WC predicts that BiBa$_2$ (I4/mmm, tetragonal) (remark: doubtful: it includes the strain energy of another functional's geometry) has a formation energy from the elements of -0.9 eV per atom. AM05 predicts that Ti5In (Amm2) (remark: doubtful: it includes the strain energy of another functional's geometry) has a formation energy from the elements of 0.0 eV per atom. HSE06+D3(BJ) predicts that Nb$_2$CuSe$_6$ (C2/m, monoclinic) (remark: doubtful: it includes the strain energy of another functional's geometry) has a formation energy from the elements of -0.6 eV per atom. HSE06 predicts that strontium tellurate (P2/c, monoclinic) has a formation energy from the elements of -1.7 eV per atom. HSE06 predicts that Cu$_3$AlW$_{10}$Ti$_2$ (Fmm2, orthorhombic) has a formation energy from the elements of 0.2 eV per atom. r2SCAN gives Hf2TiSiC4 (P3m1) a formation energy from the elements of -0.3 eV per atom. PET-OMAD-S (machine-learned potential) predicts that Sc3Ag2Ga4 (C2/m) has a formation energy from the elements of -0.5 eV per atom. HSE06 gives Al$_3$Cu$_2$CoZrScLi (Pm, monoclinic) a formation energy from the elements of -0.3 eV per atom. r²SCAN+rVV10 gives RuCoSrGe$_2$ (I$\bar{4}$m2, tetragonal) a formation energy from the elements of -0.5 eV per atom. SG4 gives Sn$_3$PbTe$_2$Se$_2$ (Cmmm, orthorhombic) a formation energy from the elements of -0.4 eV per atom. PBEsol predicts that Ni$_4$TiZrHfAs$_3$P (Pm, monoclinic) has a formation energy from the elements of -0.9 eV per atom. SCAN predicts that Ba$_4$GeTeBr$_2$ (P2/m, monoclinic) (remark: doubtful: it includes the strain energy of another functional's geometry) has a formation energy from the elements of -1.7 eV per atom.